Computed values

When Co$_{2}$HfGeSi$_{4}$ in No. 6 is calculated with PBE, the mean distance from the Ge site to its 13 nearest neighbours is 2.977 Å.